We ran HSE06 on SiSe2 (#14) (uniaxially strained by -3% along [010]) and found that its longest Se–neighbour distance in the first coordination sphere is 2.297 Å and its average transverse strain is 1.348 %. We ran HSE06 on PbGe3SSe3 (#8) (uniaxially strained by -1.5% along [010]) and found that its longest Se–neighbour distance in the first coordination sphere is 3.433 Å and its average transverse strain is 0.670 %. When LaYbSe2S (#36) is calculated with HSE06, the longest Se–neighbour distance in the first coordination sphere is 2.954 Å. When guanajuatite (Bi2Se3) (biaxially strained by +0.75% in the (001) plane) is calculated with r2SCAN, the longest Se–neighbour distance in the first coordination sphere is 3.215 Å and the ε_⊥ (normal to the (001) plane) is -0.524 %. We ran r2SCAN on Al2Se3 (#33) (at p = 3 GPa) and found that its longest Se–neighbour distance in the first coordination sphere is 2.741 Å and its dilatation ΔV/V is -5.540 %. When Ge6Se5Te (#12) (uniaxially strained by -1.5% along [100]) is calculated with r2SCAN, the longest Se–neighbour distance in the first coordination sphere is 3.259 Å and the average transverse strain is 0.446 %. When HfZrO2Se2 (Pmm2) (at 5 GPa) is calculated with PBEsol, the longest Se–neighbour distance in the first coordination sphere is 2.731 Å and the dilatation ΔV/V is -4.454 %. When USSe (#62) is calculated with PBEsol, the longest Se–neighbour distance in the first coordination sphere is 3.570 Å. When HfSn4S8Se2 (#12) (biaxially strained by +3% in the (001) plane) is calculated with r2SCAN+D3(BJ), the longest Se–neighbour distance in the first coordination sphere is 2.693 Å and the ε_⊥ (normal to the (001) plane) is -3.072 %. When MgIn2Se2Te2 (#5) (biaxially strained by -3.6% in the (001) plane) is calculated with HSE06, the longest Se–neighbour distance in the first coordination sphere is 2.605 Å and the ε_⊥ (normal to the (001) plane) is 2.828 %. When Mg2Pb3S3Se2 (#44) (at p = 6 GPa) is calculated with HSE06, the longest Se–neighbour distance in the first coordination sphere is 2.912 Å and the dilatation ΔV/V is -8.482 %. We ran r2SCAN+rVV10 on ordered PdSe0.5S1.5 (#4) (biaxially strained by -1.6% in the (001) plane) and found that its longest Se–neighbour distance in the first coordination sphere is 2.425 Å and its ε_⊥ (normal to the (001) plane) is 2.886 %. When RbAu2PSe4 (#23) is calculated with HSE06 (remark: doubtful: two programs disagree under PBEsol), the longest Se–neighbour distance in the first coordination sphere is 2.435 Å. We ran HSE06 on Pb3SnSeTe2S (Pmm2) (+1.6% biaxial strain in the (001) plane) and found that its longest Se–neighbour distance in the first coordination sphere is 3.208 Å and its ε_⊥ (normal to the (001) plane) is -1.282 %. When CuSiS2Se (#12) (biaxially strained by +1.2% in the (001) plane) is calculated with r2SCAN+rVV10, the longest Se–neighbour distance in the first coordination sphere is 2.431 Å. When In3GaSe3S (#8) (biaxially strained by +2% in the (100) plane) is calculated with HSE06+D3, the longest Se–neighbour distance in the first coordination sphere is 2.672 Å and the ε_⊥ (normal to the (100) plane) is -1.412 %. When VW3Se8 (#25) (biaxially strained by -1.5% in the (010) plane) is calculated with r2SCAN+D3(BJ), the longest Se–neighbour distance in the first coordination sphere is 2.523 Å and the ε_⊥ (normal to the (010) plane) is 0.609 %. When MgCu2SiSe4 (Pmn21) (-0.5% uniaxial strain along [010]) is calculated with HSE06, the longest Se–neighbour distance in the first coordination sphere is 2.612 Å. We ran r2SCAN on Ta2Se3 (#11) (biaxially strained by -0.75% in the (100) plane) and found that its longest Se–neighbour distance in the first coordination sphere is 3.049 Å and its ε_⊥ (normal to the (100) plane) is 0.465 %. We ran HSE06 on K2Cd2STeSe (Cm) (-1.5% biaxial strain in the (001) plane) and found that its longest Se–neighbour distance in the first coordination sphere is 2.758 Å and its ε_⊥ (normal to the (001) plane) is 1.336 %. We ran r2SCAN+D3(BJ) on Mo2ReS4Se2 (#8) (biaxially strained by +0.75% in the (001) plane) and found that its longest Se–neighbour distance in the first coordination sphere is 2.532 Å and its ε_⊥ (normal to the (001) plane) is -0.334 %. When SnGe3Se3Te (#38) (biaxially strained by +1% in the (100) plane) is calculated with HSE06, the longest Se–neighbour distance in the first coordination sphere is 3.441 Å and the ε_⊥ (normal to the (100) plane) is -0.493 %. When TiSe (Pnma) (+1.6% uniaxial strain along [001]) is calculated with r2SCAN, the longest Se–neighbour distance in the first coordination sphere is 2.828 Å and the average transverse strain is -0.438 %. When Hf2VS2Se4 (#8) (biaxially strained by +2% in the (001) plane) is calculated with r2SCAN+D3(BJ), the longest Se–neighbour distance in the first coordination sphere is 2.763 Å and the ε_⊥ (normal to the (001) plane) is -1.191 %. We ran r2SCAN on Cu2SiSe3 (#9) (biaxially strained by +4.5% in the (100) plane) and found that its longest Se–neighbour distance in the first coordination sphere is 2.536 Å and its ε_⊥ (normal to the (100) plane) is -2.656 %. We ran HSE06+D3 on HfSe3 (#11) (uniaxially strained by -1% along [100]) and found that its longest Se–neighbour distance in the first coordination sphere is 2.836 Å and its average transverse strain is 0.099 %. We ran HSE06+D3 on C2HgN2Se2 (#14) (uniaxially strained by -1% along [010]) and found that its longest Se–neighbour distance in the first coordination sphere is 1.821 Å and its average transverse strain is 0.281 %. When AsSe (#14) (at p = 6 GPa) is calculated with r2SCAN+D3(BJ), the longest Se–neighbour distance in the first coordination sphere is 2.423 Å and the dilatation ΔV/V is -18.50 %. When Zr3Se (#63) (uniaxially strained by +3% along [010]) is calculated with r2SCAN, the longest Se–neighbour distance in the first coordination sphere is 3.049 Å and the average transverse strain is -0.792 %. When ZrMo2Se4Te2 (#8) (biaxially strained by +1.5% in the (010) plane) is calculated with r2SCAN+rVV10, the longest Se–neighbour distance in the first coordination sphere is 2.721 Å and the ε_⊥ (normal to the (010) plane) is -0.722 %. When Se (#67) (at p = 4.5 GPa) is calculated with r2SCAN+D3(BJ) (remark: doubtful: the cell's symmetry or starting geometry may have kept it from a lower structure), the longest Se–neighbour distance in the first coordination sphere is 2.221 Å and the dilatation ΔV/V is -25.08 %. When CsSe3 (#2) is calculated with r2SCAN, the longest Se–neighbour distance in the first coordination sphere is 2.388 Å.